DFT results

Hf4GaC2 (hafnium gallium carbide) (Cmcm, No. 63)
functional: anisotropic Eliashberg theory in r2SCAN
Tc within anisotropic Migdal-Eliashberg theory at the r2SCAN level: 0.3 K

La2Zr2O7 (lanthanum zirconium oxide) (C2/m, No. 12)
functional: DD-r2SCANH with spin-orbit coupling
lowest direct band-to-band transition energy minus band gap in DD-r2SCANH: 0.10 eV

CaMoO4 (calcium molybdenum oxide) (C2/m, No. 12)
functional: G0W0@r2SCAN (with r2SCAN's spin-orbit coupling added)
calculated E_g^dir (G0W0+SOC): 7.09 eV
calculated ΔE_g (direct minus fundamental, SOC-corrected G0W0): 0.00 eV

orthorhombic Ba2In2O5
functional: r2SCAN+rVV10
compression modulus: 107 GPa